Simulation summary

polar o-phase (Pca21) ZrO<sub>2</sub> (011) film with 6 layers of metal ions and vacuum on both sides, c-axis polarization, per 38 Å² cell: 1 extra F⁻ on the positive side, 1 F in place of O on the negative side / LDA on r2SCAN+rVV10 geometries (remark: not checked against measurements; the bare film is only metastable) / energy change ΔE on adding charges to the faces of the bare film by uptake of HF and loss of H<sub>2</sub>O (per pair, negative when favoured) -4.157 eV